First-principles data

compound	space group	case	experimental value	theory	result
triclinic KC2N3	P1	-	-	HSE06	calculated direct band gap 4.05 eV
trigonal Cu2YBaGe2	P-3m1	-	-	r2SCAN	density ρ 6.23 g/cm^3; energy above the convex hull of competing phases 15 meV per atom; E_coh per atom 4.22 eV per atom; N(EF) 0.44 per eV per atom
rhombohedral Co3MgCu2O8	R-3m	-	-	r2SCAN	average volume per atom 9.5 Å³/atom
HgIn2Se4	I-4	-	-	PBE	ΔEf -0.47 eV per atom
orthorhombic LaTeF	Pnma	-	-	HSE06	calculated energy band gap 2.55 eV
tetragonal SnMgY	P4/nmm	-	-	PBE	ΔEf -0.53 eV per atom
triclinic Ta2Hf4O13	P-1	-	-	PBE	average volume per atom 11.5 Å³/atom
NiSeO4	Cmcm	-	-	r2SCAN+U	maximum local moment m_max 1.72 Bohr magnetons; magnetization 0.00 T; ferromagnetic stabilization energy relative to the lowest competing magnetic order -12 meV per magnetic atom
monoclinic MnO3H2	Cc	-	MnO3H2 (amorphous): density = 2.58 g/cm³	r2SCAN+U	density ρ 3.80 g/cm^3
tetragonal FeTiAs	P4/nmm	-	-	PBEsol	calculated energy band gap 0.00 eV
orthorhombic ThLa3PSe5	Pmn2_1	-	-	r2SCAN+rVV10	ΔEf -2.18 eV per atom
orthorhombic CoNi6O8	Immm	-	-	r2SCAN	maximum local moment m_max 2.52 Bohr magnetons; magnetization 0.08 T; ferromagnetic stabilization energy relative to the lowest competing magnetic order -160 meV per magnetic atom
CsMoTc2As3	P21/m	-	-	HSE06	calculated energy band gap 0.34 eV
gamma-MnO(OH)	P21/c	-	-	r2SCAN+U	G 70 GPa; Young modulus 174 GPa
trigonal MgCs2As2	P3_121	-	-	r2SCAN	density ρ 3.87 g/cm^3; energy above the convex hull of competing phases 232 meV per atom; E_coh per atom 2.27 eV per atom
hexagonal OsScGe	P-62m	-	-	r2SCAN	ΔEf -0.69 eV per atom
monoclinic FeBaOSI	C2/m	-	-	HSE06	calculated energy band gap 2.95 eV
monoclinic VCoO3	Cc	-	-	r2SCAN+U	magnetic moment per atom 0.00 μB per atom
triclinic Ca2O12Br3	P1	-	-	r2SCAN	maximum local moment m_max 0.31 Bohr magnetons
monoclinic Al5InSe8	C2	-	-	HSEsol	ΔEf -0.91 eV per atom
RbCeGa8	Cmmm	-	-	PBEsol	log10 of the Kondo temperature TK in K 0.3; P(4f⁰) for Ce (Kondo model) 1 %; 4f hybridization strength averaged over the 3 eV below the Fermi level 62 meV
ThAl4C4	I4/m	-	-	LDA	calculated energy band gap 0.00 eV
hexagonal MnU3Sb5	P6_3/mcm	-	-	r2SCAN	magnetic moment per atom 1.34 μB per atom
orthorhombic TiNa2As2	Ibam	-	-	PBE	density ρ 3.10 g/cm^3; energy above the convex hull of competing phases 72 meV per atom; E_coh per atom 3.25 eV per atom
Ta2V3Al15	I4/mmm	-	-	PBE	average volume per atom 15.2 Å³/atom
trigonal SO3	P3_1	-	SO3 (phase not stated): density = 2.29 g/cm³ (298 K), cohesive energy = 1480.8 kJ/mol (enthalpy of atomisation at 298 K)	r2SCAN+rVV10	density ρ 2.59 g/cm^3; energy above the convex hull of competing phases 24 meV per atom; E_coh per atom 4.05 eV per atom
triclinic CuBi2PbO5	P-1	-	-	r2SCAN	maximum local moment m_max 0.62 Bohr magnetons; magnetization 0.00 T; ferromagnetic stabilization energy relative to the lowest competing magnetic order -9.6 meV per magnetic atom
Cu3Au-type Ir3Ta	-	-	-	r2SCAN	ΔEf -0.75 eV per atom
monoclinic GdLiO2	P2_1/c	-	-	r2SCAN	magnetic moment per atom 0.00 μB per atom
Be(BF4)F	Pnma	-	-	r2SCAN	magnetic moment per atom 0.00 μB per atom
orthorhombic NiSc4C2O	Pmma	without spin polarization	-	r2SCAN	average volume per atom 13.7 Å³/atom
orthorhombic Fe2Ra3O7	Ccce	-	-	r2SCAN+U fit to orders	spin-wave bandwidth (total-energy mapping method) 96 meV; Curie-Weiss temperature from energy mapping 341 K